MACE-MPA-0 (machine-learned potential) run on rhombohedral Nb3TaCN3 [R3m] finished: elastic constant C11 = 321.1 GPa, elastic constant C12 = 317.8 GPa, elastic constant C13 = 278.7 GPa, elastic constant C33 = 381.3 GPa, elastic constant C44 = -75.11 GPa
PET-OMat-S (machine-learned potential) run on rhombohedral Ni3SnAgLiO8 [R3m] finished: elastic constant C11 = 136.9 GPa, elastic constant C12 = 85.41 GPa, elastic constant C13 = 73.48 GPa, elastic constant C33 = 176.7 GPa, elastic constant C44 = -5.57 GPa
PET-OMat-S (machine-learned potential) run on rhombohedral PbCdTe2 [R3m] finished: elastic constant C11 = 32.19 GPa, elastic constant C12 = 20.76 GPa, elastic constant C13 = 20.38 GPa, elastic constant C33 = 39.88 GPa, elastic constant C44 = -3.39 GPa
SevenNet-l3i5 (machine-learned potential) run on AuCuCl2 [P4/mmm] (remark: doubtful: it relaxed to a cell whose proportions differ from the given one's by over 8%) finished: elastic constant C11 = 4.34 GPa, elastic constant C12 = 4.04 GPa, elastic constant C13 = 10.00 GPa, elastic constant C33 = 276.6 GPa, elastic constant C44 = 0.07 GPa
DFT (PBE) run on IrCu3 [Fm-3m] (remark: doubtful: the cell is unstable against strain in DFT) finished: elastic constant C11 = 174.0 GPa, elastic constant C12 = 186.8 GPa, elastic constant C44 = 103.3 GPa
DFT (PBE) run on fluorite hafnium dihydride [Fm-3m] (remark: doubtful: the cell is unstable against strain in DFT) finished: elastic constant C11 = 88.60 GPa, elastic constant C12 = 179.0 GPa, elastic constant C44 = -45.77 GPa
DFT (PBE) run on body-centered cubic nickel (remark: doubtful: the cell is unstable against strain in DFT) finished: elastic constant C11 = 142.1 GPa, elastic constant C12 = 213.3 GPa, elastic constant C44 = 152.8 GPa
DFT (PBEsol) run on hexagonal GaSn [P6_3mc] (remark: doubtful: the cell is unstable against strain in DFT) finished: elastic constant C11 = 27.21 GPa, elastic constant C12 = 50.00 GPa, elastic constant C13 = 34.99 GPa, elastic constant C33 = 106.9 GPa, elastic constant C44 = 19.14 GPa
DFT (PBE) run on cubic ZrO2 [Fm-3m] (remark: doubtful) finished: elastic constant C11 = 519.9 GPa, elastic constant C12 = 93.85 GPa, Poisson's ratio from the Hill-averaged bulk and shear moduli = 0.310, polycrystalline longitudinal elastic wave velocity vl = 7.817 km/s; vs expt.: C11 410 GPa (cubic, single crystal), C12 110 GPa (cubic, single crystal), Poisson's ratio 0.31 (cubic, 298 K); ZrO2 (phase not stated): longitudinal speed of sound 7020 m/s, or 7.02 km/s (ceramic, sample density 5.70 g/cm3)
PET-MAD-S 1.6 (machine-learned potential) run on trigonal ZnSnSeTe [P3m1] finished: elastic constant C11 = 52.09 GPa, elastic constant C12 = 22.75 GPa, elastic constant C13 = 19.05 GPa, elastic constant C33 = 38.81 GPa, elastic constant C44 = -3.37 GPa
PET-OMAD-S (machine-learned potential) run on rhombohedral GaBiS3 [R3c] (remark: doubtful: the cell is unstable against strain in DFT) finished: elastic constant C11 = 92.57 GPa, elastic constant C12 = 72.79 GPa, elastic constant C13 = 31.65 GPa, elastic constant C33 = 82.70 GPa, elastic constant C44 = -0.41 GPa
PBE+D3(BJ) run on trigonal sodium tetrachloroindate [P3m1] (remark: doubtful: the cell is unstable against strain in DFT) finished: elastic constant C11 = 7.82 GPa, elastic constant C12 = 55.99 GPa, elastic constant C13 = 11.50 GPa, elastic constant C33 = 25.29 GPa, elastic constant C44 = 9.81 GPa
MACE-MPA-0 (machine-learned potential) run on ErP2 [P6/mmm] finished: elastic constant C11 = 95.95 GPa, elastic constant C12 = 108.9 GPa, elastic constant C13 = 48.63 GPa, elastic constant C33 = 228.3 GPa, elastic constant C44 = 38.23 GPa
PET-MAD-S 1.6 (machine-learned potential) run on cubic Pb2Ge [Fm-3m] finished: elastic constant C11 = 50.77 GPa, elastic constant C12 = 37.23 GPa, elastic constant C44 = -4.11 GPa
PET-OMat-S (machine-learned potential) run on trigonal NiMnPI [P3m1] finished: elastic constant C11 = 66.91 GPa, elastic constant C12 = 40.59 GPa, elastic constant C13 = 7.03 GPa, elastic constant C33 = 61.37 GPa, elastic constant C44 = -60.42 GPa
MACE-MPA-0+D3(BJ) (machine-learned potential) run on hexagonal Mg2PBr [P-6m2] finished: elastic constant C11 = 54.24 GPa, elastic constant C12 = 55.43 GPa, elastic constant C13 = 28.39 GPa, elastic constant C33 = 104.8 GPa, elastic constant C44 = 22.26 GPa
PET-OMat-S+D3(BJ) (machine-learned potential) run on hexagonal Ga3NSe3 [P-62m] finished: elastic constant C11 = 14.15 GPa, elastic constant C12 = 6.33 GPa, elastic constant C13 = -1.16 GPa, elastic constant C33 = 115.8 GPa, elastic constant C44 = -34.40 GPa
MACE-MPA-0 (machine-learned potential) run on KLiTa2O6 [R3] finished: elastic constant C11 = 151.5 GPa, elastic constant C12 = 9.11 GPa, elastic constant C13 = 33.10 GPa, elastic constant C33 = 199.5 GPa, elastic constant C44 = -41.07 GPa
MACE-MPA-0 (machine-learned potential) run on Mg4ReGa [F-43m] finished: elastic constant C11 = 90.35 GPa, elastic constant C12 = 47.03 GPa, elastic constant C44 = -0.18 GPa
MACE-MPA-0 (machine-learned potential) run on LaAlPAs [P3m1] finished: elastic constant C11 = 61.34 GPa, elastic constant C12 = 36.42 GPa, elastic constant C13 = 41.67 GPa, elastic constant C33 = 100.6 GPa, elastic constant C44 = -0.95 GPa
PET-OMat-S (machine-learned potential) run on tetragonal Cd4Ni [I4/mmm] (remark: doubtful: the cell is unstable against strain in DFT) finished: elastic constant C11 = 65.44 GPa, elastic constant C12 = 48.77 GPa, elastic constant C13 = 33.79 GPa, elastic constant C33 = 96.61 GPa, elastic constant C44 = -13.20 GPa
SevenNet-0 (machine-learned potential) run on NaHgAs [P4/nmm] (remark: doubtful: it relaxed to a cell whose proportions differ from the given one's by over 8%) finished: elastic constant C11 = 21.91 GPa, elastic constant C12 = 23.80 GPa, elastic constant C13 = 24.35 GPa, elastic constant C33 = 41.21 GPa, elastic constant C44 = 7.17 GPa
PET-OMat-S (machine-learned potential) run on hexagonal Mg7K [P-6m2] finished: elastic constant C11 = 19.99 GPa, elastic constant C12 = 30.59 GPa, elastic constant C13 = 13.69 GPa, elastic constant C33 = 47.93 GPa, elastic constant C44 = 10.10 GPa
r2SCAN meta-GGA run on tetragonal HfSnZr2O8 [I-42m] (remark: doubtful: the cell is unstable against strain in DFT) finished: elastic constant C11 = 441.8 GPa, elastic constant C12 = 139.7 GPa, elastic constant C13 = 89.00 GPa, elastic constant C33 = 306.6 GPa, elastic constant C44 = 31.88 GPa